Simulation summary

CdGaAlSTe2Se in P1
functional: GGA-PBEsol
formation enthalpy: -0.55 eV atom⁻¹